PdTi [P4/nmm, no. 129] / RPA@PBEsol (remark: doubtful: it includes the strain energy of another functional's geometry) / ΔH_f -0.53 eV per atom
cubic ZrBaO3, (110) plane strained biaxially by -3%, remaining dimensions unchanged / LDA / electron effective mass m* 0.46 m_e
Co2Se3 [R-3] / PET-OMat-S (machine-learned potential) / Hill-averaged shear modulus G_H 40.33 GPa / Hill Young's modulus E_H 101.3 GPa / c11 138.9 GPa / c12 46.53 GPa / c13 43.93 GPa / c33 90.02 GPa
GaAl2P3 [P3m1], +0.8% uniaxial strain along [0001] / WC / calculated smallest direct gap 1.998 eV